* wurtzite indium monoarsenide [P6₃mc, No. 186]: optB88-vdW K_0 48 GPa [measured: InAs (zincblende, F-43m): bulk modulus 60 GPa]
* BInSb₂ [R3m, No. 160]: DFT (r2SCAN) electronic DOS in a window of about ±0.2 eV centered on the Fermi energy 0.154 states/eV per atom, Fermi-surface average of v_F 4.375 10⁵ m/s
* InN₃Sc₂ [Immm, No. 71]: DFT-PBE (remark: doubtful) hole effective mass m_h* harmonically averaged over directions 0.584 m_0
* anti-Ruddlesden-Popper Ca₄OP₂, fixed Ca₄As₂O cell: DFT (LDA) elastic modulus C33 113.4 GPa, elastic modulus C44 40.95 GPa, VRH Poisson's ratio 0.195, longitudinal wave velocity of the polycrystalline aggregate 6.750 km s⁻¹, transverse wave speed c_T in a polycrystalline solid 4.153 km s⁻¹, θ_D^el 490.3 K